| Crystal | Symmetry | Case | Method | Remark | Result |
|---|---|---|---|---|---|
| LuMg2 | P4/nmm | interstitial H | r2SCAN meta-GGA | - | binding energy of one added H atom 1.14 eV; volume that one added H atom takes up 1.9 Å³; change of the cell's net moment with one H atom added -0.84 μB |
| WSe2, doped with 10^20.7 cm⁻³ Ta, grown at 1000 °C with anion share 0.85 | - | - | VASP (PBEsol with hybrid band edges) | an upper limit | log10 of the compensating charge per cm³ 12 |